DFT results

formula; case; method; remark; result
α-cristobalite SiO2(101) with 4.9 single silanols per nm²; band of the symmetric N-C stretch of CH3 bonded to N (3 modes per cell) at the reacting site before the step O-Mo(NMe2)3* → O-MoH(NMe2)2* + MeN=CH2 (earlier: Mo(NMe2)4 binds at O-H and loses NMe2 as HNMe2), 1.6 nm² cell; DFT-PBEsol; not checked against measurements; IR band intensity per simulation cell (electric field along the surface normal) 37 km/mol
β-Si3N4(0001) with NH2 and NH coverages of 6.0 and 6.0 nm⁻²; "band of the rock of NH2 bonded to Si (mixed with the wag of NH2 bonded to Hf and Si; the highest in wavenumber of 3 such; one mode per cell) at the reacting site after the step N-HfCl(NH2)2* + NH3 → N-Hf(NH2)3* + HCl (earlier: HfCl4 binds at N-H and loses Cl as HCl, then NH3 replaces the grafted group's Cl with NH2, releasing HCl (twice)), 1.5 nm² supercell"; DFT-PBEsol; "not checked against measurements; the product may have lower forms; rough, from few k-points"; per-cell infrared absorption intensity summed over x and y in the surface plane 120 km/mol
otherwise Cl-covered Si(001)-2×1; band of the Si-H stretch of SiH bonded to two Cl and Si (one mode per cell) at the reacting site after the step SiHCl3(g) → SiHCl2* + Cl* (at the two atoms of one dimer (bare Si and bare Si)), 2.4 nm² cell; DFT-PBEsol; "not checked against measurements; the product may have lower forms"; IR band intensity per simulation cell (electric field along the surface normal) 0.1 km/mol
hydroxylated monoclinic ZrO2(-111), with 4.5 bridging OH per nm²; band of the Zr-O stretch of OH bonded to Zr (one mode per cell) at the reacting site after the step O-HfCl3* + H2O → O-HfCl2(OH)* + HCl (earlier: HfCl4 binds at O-H and loses Cl as HCl), 1.3 nm² cell; rev-vdW-DF2; "not checked against measurements; the product may have lower forms; less sure, as it couples to atoms that were held"; IR band intensity per simulation cell (electric field along the surface normal) 45 km/mol
amorphous InGaZnO4 with 6.9 OH per nm²; "band of the bend of OH bonded to Ga and In (mixed with the W-F stretch of F bonded to W; the 4th highest in wavenumber of 4 such; one mode per cell) at the reacting site after the step O-H* + O-WF5* → (O)2WF4* + HF (earlier: WF6 binds at O-H and loses F as HF), 1.2 nm² cell"; r²SCAN+rVV10; "not checked against measurements; one small patch, and a learned potential made the glass; the product may have lower forms"; IR band intensity per simulation cell (electric field along the surface normal) 2.4 km/mol
hydroxylated α-Al2O3(0001) with a bridging OH density of 15.3 nm⁻²; "band of the O-H stretch of OH bonded to two Al (the higher in wavenumber of 2 such; 3 modes per cell) at the reacting site before the step Ru(dmbd)(CO)3 → Ru(dmbd)(CO)2* + CO (dmbd = 2,3-dimethylbutadiene), 1.4 nm² supercell"; rev-vdW-DF2; not checked against measurements; IR band intensity per simulation cell (electric field along the surface normal) 31 km/mol
OH/H2O-terminated AlN(0001) (3:1 ratio, all surface Al atoms capped); "band of the Al-O stretch of OH bonded to Al (mixed with the motion of the slab's own bonds; the lower in wavenumber of 2 such; 8 modes per cell), 1.0 nm² supercell"; DFT-PBEsol; "not checked against measurements; the slab has an unscreened polarization field"; IR band intensity per simulation cell (electric field along the surface normal) 7.7 km/mol
H2S/zb-ZnS(110) (one molecule per top-layer Zn, 1/3 dissociated into SH and H); band of the torsion of SH2 bonded to Zn (one mode per cell) at the reacting site after the step S-H* + MoO2Cl2 → S-MoO2Cl* + HCl, 1.2 nm² supercell; DFT-PBEsol; "not checked against measurements; the product may have lower forms; less sure, as it couples to atoms that were held; rough, from few k-points"; per-cell infrared absorption intensity summed over x and y in the surface plane 130 km/mol
bare Ru(0001) surface; "band of the skeletal bend at C bonded to O and Ru (mixed with the skeletal bend at Ru bonded to C and 9 Ru; 2 modes per cell) at the reacting site after the step W(CO)6 → W(CO)5* + CO*, 1.0 nm² supercell"; rev-vdW-DF2; "not checked against measurements; the product may have lower forms"; IR band intensity per simulation cell (electric field along the surface normal) 0.1 km/mol
(-111) facet of monoclinic HfO2 hydroxylated to 2.3 terminal and 2.3 bridging OH sites per nm²; "band of the Mo-O stretch of O bonded to Mo (the lower in wavenumber of 2 such; one mode per cell) at the reacting site after the step O-H* + MoOCl4 → O-MoOCl3* + HCl, 1.3 nm² supercell"; DFT-PBEsol; "not checked against measurements; other bonds also changed, which the equation doesn't show; the product may have lower forms"; IR band intensity per simulation cell (electric field along the surface normal) 25 km/mol
Ge (001) (2×1 phase, H-capped elsewhere); "band of the antisymmetric stretch of H bonded to B and Ge (mixed with the symmetric stretch of H bonded to B and Ge; one mode per cell) at the reacting site after the step B2H6(g) → BH3* + BH3(g) (at the two atoms of one dimer (bare Ge and bare Ge)), 2.6 nm² supercell"; rev-vdW-DF2; "not checked against measurements; the product may have lower forms"; IR band intensity per simulation cell (electric field along the surface normal) 5.1 km/mol